Calculations on rhombohedral NaAlS2 (No. 160) with DFT-r2SCAN yield a lowest photon energy hν with α ≥ 10 μm⁻¹ of 4.113 eV, a reflectance at 589 nm of 16.17 %, an index of refraction n for 589 nm light of 2.345, an extinction coefficient κ (λ = 589 nm) of 0.000, an index of refraction n for 193 nm light of 2.586 and an extinction coefficient κ (λ = 193 nm) of 1.717.
With DFT-r2SCAN, we obtain for orthorhombic MgLa3N (No. 47) a longest N bond length in the first coordination shell of 2.586 angstrom.
With B3PW91, we obtain for double perovskite La2FeCoO6 (No. 148) (-2.25% uniaxial strain along [0001]) a calculated bandgap of 3.0 eV.
With DFT-r2SCAN, we obtain for rhombohedral Ti2PtNiSi2 (No. 160) an average volume per atom of 16 Å^3/atom.
With DFT (LDA), we obtain for hexagonal WSSe (No. 187) (-0.5% biaxial strain in the (0001) plane) a m_e* of 0.42 m_0.
With DFT-r2SCAN, we obtain for tetragonal CrHfF6 (No. 139) (spins alternating (101) planes) an average volume per atom of 17 Å^3/atom.
With DFT-r2SCAN, we obtain for tetragonal ordered Si0.5Ge0.5O2 (No. 82) (+5.4% shear strain between [100] and [001]) (remark: doubtful: two programs disagree under PBEsol) a directionally averaged hole effective mass (harmonic mean) of 4.152 m_0.
With PET-MAD-S 1.6 (machine-learned potential), we obtain for cubic MgHf3C (No. 221) an enthalpy of formation of -0.4 eV atom⁻¹.
With PET-OMAD-S (machine-learned potential), we obtain for monoclinic AuAg2Bi4 (No. 12) (on the lattice of AuAg2Sn4) a shear modulus (VRH average) of 12.08 GPa, a Hill Young's modulus E_H of 35.08 GPa, a Poisson's ratio (Voigt–Reuss–Hill average) of 0.452, a polycrystalline longitudinal elastic wave velocity v_l of 3.236 km/s, a polycrystalline shear wave velocity of 0.960 km/s and a Debye characteristic temperature from elastic data of 115.2 K.
With DFT-HSE06, we obtain for PtNi2Ge4 (R-3m) (+2.4% biaxial strain in the (0001) plane, other dimensions held) a calculated bandgap of 0.0 eV.
With DFT-r2SCAN, we obtain for hexagonal PdPtGe (No. 186) (+2.4% biaxial strain in the (0001) plane, other dimensions held) a nearest-neighbor distance averaged over all atoms of 2.553 angstrom, a shortest center-to-vertex distance in the Pt coordination polyhedron of 2.535 angstrom and a longest Pt bond length in the first coordination shell of 2.956 angstrom.
With PBEsol+D3(BJ), we obtain for Ca6Cd2N (Fm-3m) an electronic DOS in a window of about ±0.2 eV centered on the Fermi energy of 0.836 states/eV per atom.